According to MACE-MPA-0 (machine-learned potential), IrAlO4 [Cmmm] has a volume of 10.2 Å³/atom.
At the HSE12s level, TaPd₆Zn [P4/mmm] (pressurized to 3 GPa) shows a density of states within about 0.2 eV of the Fermi level of 0.184 states/eV per atom.
According to r2SCAN, MoCr₃Al₂C₂ [P3m1] (-0.5% biaxial strain parallel to (101̄0)) has a density of states within about 0.2 eV of the Fermi level of 0.660 states/eV per atom, an energy relative to the unstrained cell of 0.798 meV/atom and a mean in-plane stress, positive in tension of -2.262 GPa.
At the PBEsol level, Sn₆S₅ [C2/m] shows a volume of 23.6 Å³/atom.
According to vdW-DF3-opt2, BiSeBr [P6₃mc] has an elastic constant C33 of 26.81 GPa, an elastic constant C44 of 10.10 GPa and a Poisson's ratio (Hill average) of 0.273.
According to MACE-MPA-0 (machine-learned potential), Mn₂FeCo₄Ni₅ [Pmm2] (+3% biaxial strain parallel to (001)) has a volume of 11.6 Å³/atom.
At the r²SCAN-L level, ZnNbVO₆ [Cm] shows a calculated band gap of 2.26 eV.
According to MS-B86bl, gray As (+3% uniaxial strain parallel to [112̄0]) (remark: doubtful: the k-mesh, or the interpolation on it, may be too coarse) has a density of states within about 0.2 eV of the Fermi level of 0.089 states/eV per atom.
According to rVV10, Cr₃W₆Re₂ [C2/m] has a density of states within about 0.4 eV of the Fermi level of 0.876 states/eV per atom.
According to MACE-MPA-0 (machine-learned potential), VCu₃ [Pmmn] has a lowest optical phonon at the zone centre (negative if imaginary) of 111.2 cm⁻¹.
At the MACE-MPA-0 (machine-learned potential) level, Ni₃InSn₃ [Cm] shows a lowest optical phonon at the zone centre (negative if imaginary) of 79.30 cm⁻¹.
According to PET-OMat-S (machine-learned potential), Pd₈Ni₃Pt [P1] (-0.8% uniaxial strain parallel to [100]) has an energy relative to the unstrained cell of 0.214 meV/atom and a uniaxial stress, positive in tension of -0.610 GPa.
At the PBEsol level, BaMnBi₂O₈ [C2/m] shows a formation energy of -1.34 eV/atom.
According to rMGGAC, C₂F₆Hg₂O₆S₂ [P1̄] (remark: doubtful) has a hole mass (harmonic mean over directions) of 4.756 m_e.
At the PBEsol level, WNi4Al [F-43m] (on the lattice of WMn4Al) (remark: doubtful) shows a net magnetic moment of 0.09 μB/atom.
According to r2SCAN, Zr₃PdNi₃As₄ [Pm] has a calculated band gap of 0.00 eV.
According to HSE06+D3, C₄H₅N₃O₂ [P1] (+1% uniaxial strain parallel to [010]) (remark: doubtful) has a mean electron effective mass of 2.67 m_e.
According to r2SCAN, In₅Ga₃As₅Sb₃ [R3m] (+2.4% biaxial strain parallel to (0001)) has a lattice constant a of 4.434 Å, a lattice constant c of 84.23 Å, a density of 5.290 g/cm³, a mean distance to the nearest neighbour of 2.634 Å, a longest distance from As to its first shell of neighbours of 2.692 Å and a strain normal to the (0001) plane of -1.302 %.
At the SOGGA11-X level, InGa₂Al₃As₆ [P3m1] shows a calculated smallest direct gap of 3.120 eV.
According to HSE06, Fe2Co5Zn [I4/mmm] has a calculated band gap of 0.00 eV.
At the PBEsol level, CoNi₂Ga [P4/mmm] (-2% biaxial strain parallel to (001)) (remark: without LO-TO splitting) shows a highest zone-center phonon frequency of 300 cm-1.
At the TPSS level, SrBi₂TiO₆ [R3] (pressurized to 3 GPa) shows a hole mass (harmonic mean over directions) of 2.671 m_e.
At the EAM (force field) level, Fe₄Pd₃Ni [I4/mmm] (+0.8% biaxial strain parallel to (001)) shows a volume of 13.0 Å³/atom.
At the LDA level, Ta₂VSnSe₈ [P3m1] shows a density of states within about 0.4 eV of the Fermi level of 0.534 states/eV per atom, a spin polarisation near the Fermi level of 24.34 % and a largest spin moment on one atom of 1.113 μB.
At the PET-OMat-S (machine-learned potential) level, La3RuIn [Fmmm] shows a volume of 29.0 Å³/atom.
According to MS1, MgRuO₄ [I4₁/a] (remark: doubtful: it includes the strain energy of another functional's geometry) has a formation energy of -1.39 eV/atom.
At the MACE-MPA-0 (machine-learned potential) level, Sr2BaNbO6 [C2/m] shows a lowest optical phonon at the zone centre (negative if imaginary) of -101.2 cm⁻¹.
According to PBEsol, Sc₂S₂Te [Immm] has a volume of 24.1 Å³/atom.
According to PBEsol, Hg5Se4Te [R3m] (+3% biaxial strain in the (0001) plane) has an energy relative to the unstrained cell of 13.25 meV/atom and a mean in-plane stress, positive in tension of 2.321 GPa.
According to SevenNet-0 (machine-learned potential), Ga₂AlPAs₂ [Imm2] has a volume of 22.7 Å³/atom.
At the SevenNet-0 (machine-learned potential) level, Sn₃AsO₄F₃ [R3] (remark: without LO-TO splitting) shows a highest zone-center phonon frequency of 764 cm-1.
According to r2SCAN, Ta₃HfO₈ [I4/mmm] has a calculated band gap of 0.00 eV.